Calculated properties

## H2O* + I* -> HI* + OH* step on the Si-terminated NbSi2(10-12) slab
optB88-vdW//rev-vdW-DF2 results
remark: not checked against measurements
energy of reaction with all species adsorbed separately: 0.49 eV

## amorphous Al2O3 with 7.2 OH/nm², reaction O-H* + SiH3Cl → O-SiH3* + HCl, cell footprint 1.11 nm²
rev-vdW-DF2//r²SCAN+rVV10 results
remark: not checked against measurements; one patch of a glass that a learned potential made; other bonds change too; the slab has a lower form
energy change of reaction from isolated reactants to adsorbed products: -0.60 eV
reaction energy from the separated reactants to the separated products: -0.37 eV
desorption energy of the gaseous by-product: 0.23 eV

## the reaction CHCC* → CH* + C2* on Si-terminated CoSi2(111) precovered with 16.1 Si per nm², 1.12 nm² cell
rev-vdW-DF2 results
remark: not checked against measurements; the products may have a lower form, or attract
energy of reaction with all species adsorbed separately: 1.73 eV

## formation of CO* and H* from adsorbed COH on (010)-oriented ScSi with Sc/Si surface termination (Miller indices for c < a < b)
rev-vdW-DF2 results
remark: not checked against measurements; the program warned about an electronic state
energy of reaction with all species adsorbed separately: -1.42 eV

## the reaction Cu(CH3)* + H* → Cu* + CH4* on Al-terminated θ-CuAl2(001)
optB88-vdW//rev-vdW-DF2 results
remark: this method puts whole depositions too far uphill; the surface itself rearranges
energy of reaction with all species adsorbed separately: -0.35 eV

## the reaction SiFN(CH3)2* → SiN(CH3)2* + F* on Si-terminated TaSi2(10-12)
rev-vdW-DF2 results
remark: not checked against measurements
energy of reaction with all species adsorbed separately: 0.25 eV

## Ni/Si-terminated NiSi(111): SiH2OC(CH3)(CHC(CH3)(O))* -> SiHOC(CH3)(CHC(CH3)(O))* + H*
RPBE//rev-vdW-DF2 results
remark: not checked against measurements
energy of reaction with all species adsorbed separately: -0.67 eV

## reaction Ni(dmap)* → Ni(CH3N(CH3)CHCH(CH3)O)* + H* on Si-terminated NiSi2(111), dmap: 1-dimethylamino-2-propoxide
RPBE//rev-vdW-DF2 results
remark: this method puts whole depositions too far uphill
energy of reaction with all species adsorbed separately: 0.54 eV

## reaction ScCp2* → Sc(cyclo[CCHCHCHCH])(Cp)* + H* on Al/Sc-terminated Al3Sc(111)
optB88-vdW//rev-vdW-DF2 results
remark: this method puts whole depositions too far uphill
energy of reaction with all species adsorbed separately: -0.43 eV

## reaction CH3C(CH2)CH2* → tmm* + H* on Mo/N-terminated β-Mo2N(001), tmm: trimethylenemethane
RPBE//rev-vdW-DF2 results
remark: not checked against measurements; the program warned about an electronic state
energy of reaction with all species adsorbed separately: -0.26 eV

## the reaction Al(dmap)I2* → Al(dmap)I* + I* on Al/Ni-terminated NiAl(110), dmap: 1-dimethylamino-2-propoxide
rev-vdW-DF2 results
remark: this method puts whole depositions too far uphill; a bond is so stretched that an adsorbate may be little more than its pieces
energy of reaction with all species adsorbed separately: -0.62 eV

## F-terminated Si(100)-(2×1) (one F per dimer atom), etch step F2(g) → F (on a further Si and a further Si) + F (on the site's neighbour Si), with the surface's Si-Si parted (the first reaction of F2 near the Si-Si back bond of (*Si)2(*SiF)SiF; biaxially strained by +2%), computational cell spanning 1.23 nm² in the surface plane
RPBE//r²SCAN+rVV10 results
remark: not checked against measurements
energy of the product state with respect to the non-interacting reactants: -5.04 eV